| Formula | Symmetry | Functional | Result |
|---|---|---|---|
| Br8 N1 Os2 | #12 | rev-vdW-DF2 | density 5.36 g/cm³; energy above competing phases 14 meV/atom; states at Fermi level 0.52 per eV per atom |
| Co1 Zr2 | #140 | r²SCAN | density 7.18 g/cm³; energy above competing phases 46 meV/atom; cohesive energy 5.54 eV/atom; states at Fermi level 0.85 per eV per atom |
| Ti3Co2Cd | Fd-3m | r²SCAN | density 6.84 g/cm³; energy above competing phases 252 meV/atom; cohesive energy 4.14 eV/atom; states at Fermi level 0.68 per eV per atom |
| In1 Pb5 Te4 | #139 | GGA-PBEsol | density 8.44 g/cm³; energy above competing phases 80 meV/atom; states at Fermi level 0.36 per eV per atom |